breakup of free BH3(PH3)⁺ into the PH3⁺ fragment ion and its neutral partner BH3 by ωB97M-V//ωB97X-D3(BJ) (remark: not checked against measurements) -> reaction energy for dissociation at 0 K 1.25 eV